According to r²SCAN+rVV10, a sheet of InC12 has a calculated band gap of 0.0 eV.